{"compound": "rock-salt zinc(II) oxide", "space_group": "No. 225", "system": "substitutional Ca impurity at the Zn site (Ca_Zn), with 12.5% calcium", "method": "DFT-HSE06", "theoretical maximum gap around the Fermi energy [eV]": 2.677, "theoretical energy gap between occupied and unoccupied states [eV]": 2.677, "expt.": "undoped ZnO (phase not stated): band gap 3.37 eV (direct, bulk, approximate)"}
{"compound": "CaH4Pt", "space_group": "No. 71", "method": "GLLB-SC", "theoretical energy gap [eV]": 2.60}
{"compound": "NPtSbSr2", "space_group": "No. 123", "system": "substitutional In impurity at the Sb site (In_Sb), 1/6 substitution", "method": "r²SCAN+SOC", "electronic DOS in a window of about ±0.4 eV centered on the Fermi energy [states/eV per atom]": 0.304}
{"compound": "C8Nb15Ta", "space_group": "No. 8", "method": "r²SCAN+SOC", "electronic DOS in a window of about ±0.4 eV centered on the Fermi energy [states/eV per atom]": 0.359}
{"compound": "Au4In2Sb", "space_group": "P21/m", "system": "neutral In interstitial, 28-atom cell, from the pure elements", "method": "DFT-r2SCAN", "E_f [eV]": 0.85}
{"compound": "MgScSe2", "space_group": "P-3m1", "system": "neutral Se vacancy (next to 6 Mg), 36-atom cell, from the pure elements", "method": "PET-OMAD-S (machine-learned potential)", "E_f [eV]": 3.86}
{"compound": "Hf2NbS10Zr2", "space_group": "No. 156", "system": "substitutional I impurity at the S site (I_S) (site 4 of 10), 1/30 substitution", "method": "r²SCAN+D3(BJ)", "cell length a [Å]": 3.604, "unit cell dimension c [Å]": 29.72, "average distance from the dopant site to its 3 nearest neighbors [Å]": 2.982, "relative change in mean atomic volume [%]": 1.861}
{"compound": "NbSeSi", "space_group": "No. 129", "system": "substitutional Zn impurity at the Si site (Zn_Si), 1/8 substitution", "method": "r²SCAN+D3(BJ)", "electronic DOS in a window of about ±0.4 eV centered on the Fermi energy [states/eV per atom]": 0.389}